Calculated properties

| Formula | Symmetry | Theory | Result |
|---|---|---|---|
| Mg3IrIn | P21/m, no. 11 | DFT-r2SCAN | 5d orbital population per Ir atom (occupied states) 8.6; normalized first moment of the occupied Ir 5d projected density of states about E_F -2.27 eV; 5s orbital population per In atom (occupied states) 1.4; normalized first moment of the occupied In 5s projected density of states about E_F -5.97 eV; 5p orbital population per In atom (occupied states) 3.0; normalized first moment of the occupied In 5p projected density of states about E_F -3.05 eV |
| La3BiTe2 | Cmmm, no. 65 | r2SCAN+rVV10 | 5d orbital population per La atom (occupied states) 2.1; 4f orbital population per La atom (occupied states) 0.2; normalized first moment of the occupied La 4f projected density of states about E_F -1.94 eV; 6s orbital population per Bi atom (occupied states) 1.6; normalized first moment of the occupied Bi 6s projected density of states about E_F -10.99 eV; 6p orbital population per Bi atom (occupied states) 3.7 |
| CeO | Fm-3m | r2SCAN+U | 5d orbital population per Ce atom (occupied states) 1.7; normalized first moment of the occupied Ce 5d projected density of states about E_F -3.48 eV; 4f orbital population per Ce atom (occupied states) 1.2; normalized first moment of the occupied Ce 4f projected density of states about E_F -1.14 eV; 2p orbital population per O atom (occupied states) 4.7; normalized first moment of the occupied O 2p projected density of states about E_F -5.69 eV |
| Y2Pt4Zn3Ga | P-4m2, no. 115 | DFT-r2SCAN | 4d orbital population per Y atom (occupied states) 2.0; normalized first moment of the occupied Y 4d projected density of states about E_F -2.91 eV; 5d orbital population per Pt atom (occupied states) 9.2; normalized first moment of the occupied Pt 5d projected density of states about E_F -3.52 eV; 3d orbital population per Zn atom (occupied states) 9.9; normalized first moment of the occupied Zn 3d projected density of states about E_F -7.43 eV |
| La4FeGa3O12 | P-1, no. 2 | r2SCAN+U | 5d orbital population per La atom (occupied states) 1.1; occupied La 5d band center relative to the valence band maximum -2.73 eV; 4f orbital population per La atom (occupied states) 0.2; occupied La 4f band center relative to the valence band maximum -1.90 eV; 3d orbital population per Fe atom (occupied states) 5.6; occupied Fe 3d band center relative to the valence band maximum -5.53 eV |
| barium germanate (BaGeO3) | P-1, no. 2 | DFT-r2SCAN | 2p orbital population per O atom (occupied states) 5.2; occupied O 2p band center relative to the valence band maximum -1.62 eV |
| LaCoRuP2 | I-4m2 | DFT-r2SCAN | 4d orbital population per Ru atom (occupied states) 7.4; normalized first moment of the occupied Ru 4d projected density of states about E_F -3.55 eV; 3p orbital population per P atom (occupied states) 3.5; normalized first moment of the occupied P 3p projected density of states about E_F -4.65 eV |
| C22H28Cl6O9 | R3m | r2SCAN+rVV10 | 3p orbital population per Cl atom (occupied states) 5.1; occupied Cl 3p band center relative to the valence band maximum -2.65 eV |
| MnTeI | Pmmn, no. 59 | r2SCAN+rVV10 | 5p orbital population per I atom (occupied states) 5.4; normalized first moment of the occupied I 5p projected density of states about E_F -2.86 eV |
| Ti4SnSe8 | R-3m, no. 166 | DFT-r2SCAN | 3d orbital population per Ti atom (occupied states) 2.7; normalized first moment of the occupied Ti 3d projected density of states about E_F -2.95 eV; 5s orbital population per Sn atom (occupied states) 1.8; normalized first moment of the occupied Sn 5s projected density of states about E_F -6.53 eV; 5p orbital population per Sn atom (occupied states) 1.6; 4p orbital population per Se atom (occupied states) 4.6 |
| BaSrPb2O6 | Pmc21, no. 26 | DFT-r2SCAN | 2p orbital population per O atom (occupied states) 5.1; occupied O 2p band center relative to the valence band maximum -1.34 eV |
| AuSeO4 | P-1, no. 2 | r2SCAN+rVV10 | 5d orbital population per Au atom (occupied states) 9.1; occupied Au 5d band center relative to the valence band maximum -3.12 eV; 4p orbital population per Se atom (occupied states) 1.5; occupied Se 4p band center relative to the valence band maximum -7.35 eV; 2p orbital population per O atom (occupied states) 4.7; occupied O 2p band center relative to the valence band maximum -4.50 eV |
| Y3Zn8In | R3m | DFT-r2SCAN | 5p orbital population per In atom (occupied states) 2.9; normalized first moment of the occupied In 5p projected density of states about E_F -3.27 eV |
| K4Cr3Cl10 | I4/mmm, no. 139 | r2SCAN+U+rVV10 | 3p orbital population per K atom (occupied states) 6.0; normalized first moment of the occupied K 3p projected density of states about E_F -14.46 eV; 3d orbital population per Cr atom (occupied states) 4.6; normalized first moment of the occupied Cr 3d projected density of states about E_F -2.71 eV; 3p orbital population per Cl atom (occupied states) 5.6; normalized first moment of the occupied Cl 3p projected density of states about E_F -4.49 eV |
| Zr3MnGa3Ge2 | P-62m, no. 189 | DFT-r2SCAN | 4p orbital population per Ga atom (occupied states) 2.2; normalized first moment of the occupied Ga 4p projected density of states about E_F -4.16 eV; 4s orbital population per Ge atom (occupied states) 1.2; normalized first moment of the occupied Ge 4s projected density of states about E_F -9.76 eV; 4p orbital population per Ge atom (occupied states) 3.0; normalized first moment of the occupied Ge 4p projected density of states about E_F -3.85 eV |
| SrPd4In | F-43m | DFT-r2SCAN | 4d orbital population per Pd atom (occupied states) 9.4; normalized first moment of the occupied Pd 4d projected density of states about E_F -2.57 eV; 5s orbital population per In atom (occupied states) 1.5; normalized first moment of the occupied In 5s projected density of states about E_F -5.02 eV; 5p orbital population per In atom (occupied states) 1.9; normalized first moment of the occupied In 5p projected density of states about E_F -2.98 eV |
| AcCuO3 | Pm-3m | DFT-r2SCAN | 2p orbital population per O atom (occupied states) 4.8; normalized first moment of the occupied O 2p projected density of states about E_F -2.70 eV |
| SrCaSe2 | R-3m, no. 166 | r2SCAN+rVV10 | 4p orbital population per Se atom (occupied states) 5.5; occupied Se 4p band center relative to the valence band maximum -1.37 eV |
| CuTaPS5 | P-1 | r2SCAN+rVV10 | 3d orbital population per Cu atom (occupied states) 9.6; occupied Cu 3d band center relative to the valence band maximum -3.20 eV; 5d orbital population per Ta atom (occupied states) 3.8; occupied Ta 5d band center relative to the valence band maximum -3.64 eV; 3p orbital population per P atom (occupied states) 2.8; 3p orbital population per S atom (occupied states) 4.5 |
| TlNiRhCl6 | P312, no. 149 | r2SCAN+U+rVV10 | 6s orbital population per Tl atom (occupied states) 2.0; occupied Tl 6s band center relative to the valence band maximum -3.35 eV; 6p orbital population per Tl atom (occupied states) 0.7; 3d orbital population per Ni atom (occupied states) 8.3; occupied Ni 3d band center relative to the valence band maximum -3.60 eV; 4d orbital population per Rh atom (occupied states) 7.6 |
| Rb2C6O4Br2·2H2O | P21/c, no. 14 | r2SCAN+rVV10 | 4p orbital population per Rb atom (occupied states) 6.0; occupied Rb 4p band center relative to the valence band maximum -9.65 eV; 1s orbital population per H atom (occupied states) 0.4; occupied H 1s band center relative to the valence band maximum -7.68 eV; 2p orbital population per C atom (occupied states) 2.2; occupied C 2p band center relative to the valence band maximum -5.66 eV |
| MnPd7As2Te2 | I4/mmm | DFT-r2SCAN | 4p orbital population per As atom (occupied states) 3.4; normalized first moment of the occupied As 4p projected density of states about E_F -3.82 eV; 5s orbital population per Te atom (occupied states) 1.8; normalized first moment of the occupied Te 5s projected density of states about E_F -11.61 eV; 5p orbital population per Te atom (occupied states) 4.1; normalized first moment of the occupied Te 5p projected density of states about E_F -3.41 eV |
| SrMgAu2Zn | I-4m2, no. 119 | DFT-r2SCAN | 5d orbital population per Au atom (occupied states) 9.8; normalized first moment of the occupied Au 5d projected density of states about E_F -4.94 eV; 3d orbital population per Zn atom (occupied states) 10; normalized first moment of the occupied Zn 3d projected density of states about E_F -7.50 eV |
| C12H19BO3 | P-1, no. 2 | r2SCAN+rVV10 | 2p orbital population per C atom (occupied states) 3.0; occupied C 2p band center relative to the valence band maximum -4.41 eV; 1s orbital population per H atom (occupied states) 0.7; occupied H 1s band center relative to the valence band maximum -5.04 eV; 2p orbital population per B atom (occupied states) 1.3; occupied B 2p band center relative to the valence band maximum -5.32 eV |